First-principles data

compound & system & method & remark & result \\
\hline
an isolated pair of neutral Sr and Ru atoms & lowest electronic state found, spin-unrestricted & scalar-relativistic r²SCAN & the basis may hold a barely bound electron too tightly; spin-contaminated, so the true ground state's may differ & net number of unpaired spins (0.4 Å apart) 0.00 \\
one Ag atom on free-standing monolayer 1H-MoSe2 with a vacancy of one Mo and three of its Se neighbours (cut from the upper face) & - & HSE06+rVV10 on r²SCAN+rVV10 geometries & the same calculation in r2SCAN+rVV10 missed its lab check & binding energy (at its deepest site, against the free atom, positive if bound) 2.81 eV; energy relative to the free atom (at the transition state for passing through) -2.47 eV; energy relative to an adatom on the pristine sheet (at its deepest site) -2.08 eV; energy relative to an adatom on the pristine sheet (at the transition state for passing through) -1.74 eV \\
the first intermediate in the aqueous cleavage of the Si-Si bond of SiF-Si at a corner of a ten-atom cage cut from silicon and capped with H, as on a (111) face (a cluster model of silicon) by OH⁻ & 3 further explicit waters, etchant at 1 mol/L, associative path; at this point: adduct & B3LYP-D4/C-PCM & - & Si-Si distance (bond to the leaving group) 2.360 Å; Si-O distance (new bond) 1.717 Å; angle between the new bond and the bond to the leaving group 119 degrees \\
amorphous HfO2 and amorphous SiO2 between TiN(001) electrodes with 1.7 more O per nm² & added Si atom (bonded to 4 O at 1.62 to 1.68 Å; 3.4 Å into the amorphous HfO2 from the electrode's outer plane) at Si on Hf's site (3.4 Å into the amorphous HfO2 from the electrode's outer plane) in a stack & r²SCAN ΔSCF & atoms' shifts narrowly missed their lab check; one small model of the interface; includes a wider rearrangement of the stack; the shift's zero is unsure by a few tenths of an eV; the frozen core made Si's shifts 12% too large in test molecules; includes this model's interface dipole & core-level Si 2p binding-energy shift (relative to the mean line 3 to 5.5 Å from the metal in the amorphous SiO2 without the defect) -0.26 eV \\